Simulation summary

According to PBEsol, CuAuSn8 in C222 has a near-Fermi-level density of states (DOS, window half-width ≈ 0.2 eV) of 0.441 states/eV per atom. According to LDA, Ag3Cu3Sn2 in Pmm2 (-3% biaxial strain in the (001) plane, other dimensions held) (remark: doubtful: the k-mesh, or the interpolation on it, may be too coarse) has a near-Fermi-level density of states (DOS, window half-width ≈ 0.2 eV) of 0.254 states/eV per atom. According to LDA, CsCl-type CuZr (under biaxial strain of +1.5% in the (111) plane) has a near-Fermi-level density of states (DOS, window half-width ≈ 0.2 eV) of 1.333 states/eV per atom, a mean magnitude of the group velocity on the Fermi surface of 3.075 10⁵ m/s and an elastic strain energy of 4.292 meV per atom. At the PBEsol level, cubic LaPdSn in F-43m, no. 216 shows a near-Fermi-level density of states (DOS, window half-width ≈ 0.2 eV) of 1.680 states/eV per atom and a mean magnitude of the group velocity on the Fermi surface of 1.962 10⁵ m/s. According to PBEsol, rhombohedral GeCSi6 in R3, no. 146 (under biaxial strain of -1% in the (0001) plane) has a near-Fermi-level density of states (DOS, window half-width ≈ 0.2 eV) of 0.140 states/eV per atom. According to PBE, cubic Ag2Te in F-43m, no. 216 (pressure: 2 GPa) (remark: doubtful: the average over energy may be far from the value at the Fermi level itself, and can even change the other way) has a near-Fermi-level density of states (DOS, window half-width ≈ 0.2 eV) of 0.113 states/eV per atom. According to PBE, PtCoO2 delafossite (remark: doubtful) has a near-Fermi-level density of states (DOS, window half-width ≈ 0.2 eV) of 0.207 states/eV per atom. According to PBE, trigonal NbMoS2Se2 in P3m1, no. 156 has a near-Fermi-level density of states (DOS, window half-width ≈ 0.2 eV) of 0.464 states/eV per atom. As measured, MnZn3 (α) has an ordered moment of 2.5 μB (for Mn, neutron diffraction). At the r²SCAN level, MnZn3 in Pm-3m (remark: not the ground state) shows a near-Fermi-level density of states (DOS, window half-width ≈ 0.2 eV) of 0.473 states/eV per atom, a mean magnitude of the group velocity on the Fermi surface of 6.786 10⁵ m/s, a DOS spin polarization near EF of -42.26 % and a maximum site-projected spin moment of 3.477 Bohr magnetons. According to PBEsol, trigonal Ta3Nb3C4 in P3m1, no. 156 (remark: doubtful: the average over energy may be far from the value at the Fermi level itself, and can even change the other way) has a near-Fermi-level density of states (DOS, window half-width ≈ 0.2 eV) of 0.642 states/eV per atom. According to LDA, cubic Ni3Pd in Fm-3m, no. 225 (pressure: 4 GPa) has a near-Fermi-level density of states (DOS, window half-width ≈ 0.2 eV) of 1.850 states/eV per atom, a DOS spin polarization near EF of -46.22 % and a maximum site-projected spin moment of 0.542 Bohr magnetons. At the PBE level, orthorhombic FeCoPtNi in Pmmm, no. 47 shows a near-Fermi-level density of states (DOS, window half-width ≈ 0.2 eV) of 0.731 states/eV per atom, a mean magnitude of the group velocity on the Fermi surface of 3.419 10⁵ m/s, a DOS spin polarization near EF of -55.95 % and a maximum site-projected spin moment of 2.966 Bohr magnetons. At the PBEsol level, tetragonal Pb2TiNbO6 in P4/mmm, no. 123 (under biaxial strain of -2.25% in the (001) plane) shows a near-Fermi-level density of states (DOS, window half-width ≈ 0.2 eV) of 0.245 states/eV per atom. At the PBE level, W6GaAl in Pm-3 (+2.4% uniaxial strain along [110]) shows a near-Fermi-level density of states (DOS, window half-width ≈ 0.2 eV) of 0.395 states/eV per atom. At the LDA (VWN) level, orthorhombic CoAuSn8 in C222, no. 21 (uniaxial strain ∥ [100]: -1%) shows a near-Fermi-level density of states (DOS, window half-width ≈ 0.2 eV) of 0.391 states/eV per atom. According to WC, monoclinic AgAl3 in C2/m, no. 12 (input structure in space group C2/m) has a near-Fermi-level density of states (DOS, window half-width ≈ 0.2 eV) of 0.365 states/eV per atom and an energy relative to the P-1 phase of 0.00 meV per atom.